First-principles data

r²SCAN+rVV10 predicts that Na2UO2Cl4 (C2/m, #12) has a mean Bader charge (Na) of 0.90 e, a mean Bader charge (U) of 2.90 e, a mean Bader charge (O) of -0.95 e and a mean Bader charge (Cl) of -0.70 e.
r2SCAN predicts that La2Zn3 (Fdd2, #43) has a formation energy of -0.30 eV/atom.
r2SCAN predicts that NdCoSb3 (Pbcm, #57) has a field gradient Vzz (Co) of 1.80 ×10²¹ V/m², a field gradient's asymmetry (Co) of 0.56, a quadrupole coupling size (Co) of 18.2 MHz and a highest NQR line (Co) of 3.78 MHz.
r²SCAN+rVV10 gives Mg2Ga2Te2S3 (P-3m1, #164) an electrons per atom (filled shells, Ga 4s) of 1.1, a band centre from the valence band top (filled shells, Ga 4s) of -7.35 eV, an electrons per atom (filled shells, Ga 4p) of 1.9, an electrons per atom (filled shells, Te 5s) of 1.7, a band centre from the valence band top (filled shells, Te 5s) of -10.83 eV and an electrons per atom (filled shells, Te 5p) of 4.2.
r2SCAN gives Mg5In2Ga (I4/mmm, #139) a formation energy of -0.10 eV/atom.
r²SCAN+U predicts that Hg2Co2SF6 (Fd-3m) has a mean Bader charge (Hg) of 0.97 e, a mean Bader charge (Co) of 1.56 e, a mean Bader charge (S) of -0.35 e and a mean Bader charge (F) of -0.79 e.
r²SCAN+U gives Cs4UCl7 (C2/m, #12) an effective density of valence states at 300 K of 1.9e+21 per cm³, a distance to the next valence band of its spin of 0.00 eV and a distance to the valence top of the other spin of 2.36 eV.
r2SCAN predicts that Sr4NF5 (Immm, #71) has a gap slope with pressure of 39.6 meV/GPa, a calculated gap slope with log volume of -2.41 eV, a calculated least direct gap slope with log volume of -2.51 eV and a hydrostatic bulk modulus of 60.9 GPa.
r²SCAN+U gives Li2CdUCl8 (P2/m) an electron density of states mass of 8.6 m_e, an effective density of conduction states at 300 K of 6.3e+20 per cm³, a distance to the next conduction band of its spin of 0.00 eV, a distance to the conduction bottom of the other spin of 0.91 eV, a hole mass of 23 m_e and a hole density of states mass of 8.9 m_e.
r2SCAN gives KSrPd4 (F-43m, #216) a plasma frequency of 3.54 eV, a rms Fermi velocity of 4.61 ×10⁵ m/s and a resistivity times mean free path of 18.9 ×10⁻¹⁶ Ω m².
r2SCAN gives Co5Si (C2/m, #12) a field gradient Vzz (Si) of 1.37 ×10²¹ V/m² and a field gradient's asymmetry (Si) of 0.20.
r2SCAN predicts that CuInTi4Se8 (R3m, #160) has a gap slope with pressure of -5.7 meV/GPa, a calculated gap slope with log volume of 0.42 eV, a calculated least direct gap slope with log volume of 0.20 eV, a log moment slope with log volume of 0.58 and a hydrostatic bulk modulus of 74.4 GPa.
r2SCAN predicts that Ca2Pd4Ge3 (Cmce, #64) has a width of hyperbolic range of 0.00 eV and a mean interband ε2 from 800 to 2500 nm of 40.
r2SCAN gives LiSn2SeS3 (R-3m, #166) a colour CIELAB (L*) of 56, a colour CIELAB (a*) of -2, a colour CIELAB (b*) of -6 and a colour CIELAB (C*) of 6.
r2SCAN predicts that Ca2MgPt2Ge3 (Cm, #8) has a field gradient Vzz (Mg) of 1.71 ×10²¹ V/m², a field gradient's asymmetry (Mg) of 0.52, a quadrupole coupling size (Mg) of 8.24 MHz and a highest NQR line (Mg) of 2.36 MHz.
r2SCAN predicts that CeIrGe3 (I4mm, #107) has a bulk modulus of 111 GPa.